[r2SCAN meta-GGA] CsTa3O6 (P63/mcm): largest atomic magnetic moment = 0.18 Bohr magnetons, spontaneous magnetization = 0.00 T, energy of the lowest non-ferromagnetic order relative to the ferromagnetic state = -74 meV per magnetic atom
[HSE06 hybrid DFT] Mg2Mn2Ta2O9 (P-3c1): largest atomic magnetic moment = 4.22 Bohr magnetons, spontaneous magnetization = 0.00 T, energy of the lowest non-ferromagnetic order relative to the ferromagnetic state = -38 meV per magnetic atom
[r2SCAN meta-GGA] GdB3O6 (gadolinium metaborate) (R3) (remark: the magnetic order is undecided): largest atomic magnetic moment = 6.92 Bohr magnetons, spontaneous magnetization = 0.99 T, energy of the lowest non-ferromagnetic order relative to the ferromagnetic state = 0.0 meV per magnetic atom
[r2SCAN+rVV10] VGe2 (vanadium digermanide) (P6222): largest atomic magnetic moment = 0.42 Bohr magnetons, spontaneous magnetization = 0.11 T, magnitude of the spin polarization at the Fermi level = 34 %, energy of the lowest non-ferromagnetic order relative to the ferromagnetic state = 7 meV per magnetic atom
[r2SCAN meta-GGA] Fe3Pt (P63/mmc): largest atomic magnetic moment = 3.11 Bohr magnetons, spontaneous magnetization = 2.08 T, magnitude of the spin polarization at the Fermi level = 60 %, energy of the lowest non-ferromagnetic order relative to the ferromagnetic state = 92 meV per magnetic atom; vs experiment: Fe3Pt (Cu3Au (L1_2) type, ordered, Pm-3m): saturation moment per atom 2.2 μB (extrapolated to 0 K, magnetization); Fe3Pt (Cu3Au type, Pm-3m): ordered moment 2.7 μB (for Fe, 4.2 K, atomically ordered)
[r2SCAN meta-GGA] Ti2OsO6 (P-421m): largest atomic magnetic moment = 0.74 Bohr magnetons, spontaneous magnetization = 0.00 T, energy of the lowest non-ferromagnetic order relative to the ferromagnetic state = -130 meV per magnetic atom
[r2SCAN meta-GGA] CaYFeNbO6 (P21): largest atomic magnetic moment = 3.40 Bohr magnetons, spontaneous magnetization = 0.00 T, energy of the lowest non-ferromagnetic order relative to the ferromagnetic state = -5 meV per magnetic atom
[r2SCAN+U+rVV10] CrVO5 (P21/m): largest atomic magnetic moment = 0.78 Bohr magnetons, spontaneous magnetization = 0.00 T, energy of the lowest non-ferromagnetic order relative to the ferromagnetic state = -37 meV per magnetic atom
[r2SCAN meta-GGA] Ti17Ir18Si (P4/mmm): largest atomic magnetic moment = 0.53 Bohr magnetons, spontaneous magnetization = 0.00 T, magnitude of the spin polarization at the Fermi level = 0.00 %, energy of the lowest non-ferromagnetic order relative to the ferromagnetic state = -7 meV per magnetic atom
[r2SCAN+U] Rb5LiPu6Cl36 (R3) (remark: the magnetic order is undecided): largest atomic magnetic moment = 3.29 Bohr magnetons, spontaneous magnetization = 0.00 T, energy of the lowest non-ferromagnetic order relative to the ferromagnetic state = -1 meV per magnetic atom
[r2SCAN meta-GGA] ThV2Si2N (P4/mmm): largest atomic magnetic moment = 0.66 Bohr magnetons, spontaneous magnetization = 0.00 T, magnitude of the spin polarization at the Fermi level = 0.00 %, energy of the lowest non-ferromagnetic order relative to the ferromagnetic state = -14 meV per magnetic atom
[r2SCAN meta-GGA] BiMn3(IO3)(SeO3)7 (P1): largest atomic magnetic moment = 2.48 Bohr magnetons, spontaneous magnetization = 0.00 T, energy of the lowest non-ferromagnetic order relative to the ferromagnetic state = -2 meV per magnetic atom
[r2SCAN meta-GGA] GdAl3 (Pm-3m): largest atomic magnetic moment = 7.19 Bohr magnetons, spontaneous magnetization = 0.00 T, magnitude of the spin polarization at the Fermi level = 0.00 %, energy of the lowest non-ferromagnetic order relative to the ferromagnetic state = -50 meV per magnetic atom
[HSE06 hybrid DFT] corundum-type vanadium trioxide (R-3c) (remark: the magnetic order is undecided): largest atomic magnetic moment = 1.48 Bohr magnetons, spontaneous magnetization = 0.00 T, energy of the lowest non-ferromagnetic order relative to the ferromagnetic state = -26 meV per magnetic atom; vs experiment: ordered moment 1.2 μB (for V)
[r2SCAN meta-GGA] La3Ga5NbO14 (C2) (remark: the magnetic order is undecided): largest atomic magnetic moment = 0.43 Bohr magnetons, spontaneous magnetization = 0.04 T, energy of the lowest non-ferromagnetic order relative to the ferromagnetic state = 0.0 meV per magnetic atom
[r2SCAN+U] Ba4FeMo3O16 (P-4): largest atomic magnetic moment = 1.45 Bohr magnetons, spontaneous magnetization = 0.00 T, energy of the lowest non-ferromagnetic order relative to the ferromagnetic state = -1 meV per magnetic atom
[r2SCAN meta-GGA] LiZn5Ti12O30 (Cm) (remark: the magnetic order is undecided): largest atomic magnetic moment = 0.51 Bohr magnetons, spontaneous magnetization = 0.02 T, energy of the lowest non-ferromagnetic order relative to the ferromagnetic state = 0.0 meV per magnetic atom
[r2SCAN+rVV10] LiY2FeO6 (P21/c): largest atomic magnetic moment = 2.36 Bohr magnetons, spontaneous magnetization = 0.00 T, energy of the lowest non-ferromagnetic order relative to the ferromagnetic state = -6 meV per magnetic atom
[r2SCAN meta-GGA] CuNbO4 (P2/c): largest atomic magnetic moment = 1.02 Bohr magnetons, spontaneous magnetization = 0.00 T, energy of the lowest non-ferromagnetic order relative to the ferromagnetic state = -33 meV per magnetic atom
[r2SCAN+U+rVV10] Cu2Sc2O5 (Pna21): largest atomic magnetic moment = 0.67 Bohr magnetons, spontaneous magnetization = 0.00 T, energy of the lowest non-ferromagnetic order relative to the ferromagnetic state = -1 meV per magnetic atom
[r2SCAN meta-GGA] CrNiPt2 (P4/mmm): largest atomic magnetic moment = 2.97 Bohr magnetons, spontaneous magnetization = 0.83 T, magnitude of the spin polarization at the Fermi level = 23 %, energy of the lowest non-ferromagnetic order relative to the ferromagnetic state = 13 meV per magnetic atom
[r2SCAN meta-GGA] Co5Cu3Al7Si (R3m): largest atomic magnetic moment = 1.18 Bohr magnetons, spontaneous magnetization = 0.07 T, magnitude of the spin polarization at the Fermi level = 18 %, energy of the lowest non-ferromagnetic order relative to the ferromagnetic state = -9 meV per magnetic atom
[r2SCAN meta-GGA] Ta2W2Co2PbSn (Cmcm): largest atomic magnetic moment = 1.33 Bohr magnetons, spontaneous magnetization = 0.00 T, magnitude of the spin polarization at the Fermi level = 0.00 %, energy of the lowest non-ferromagnetic order relative to the ferromagnetic state = -4.3 meV per magnetic atom
[r2SCAN+rVV10] MnW6ReSe16 (Amm2) (remark: the magnetic order is undecided): largest atomic magnetic moment = 3.12 Bohr magnetons, spontaneous magnetization = 0.05 T, magnitude of the spin polarization at the Fermi level = 99 %, energy of the lowest non-ferromagnetic order relative to the ferromagnetic state = 0.0 meV per magnetic atom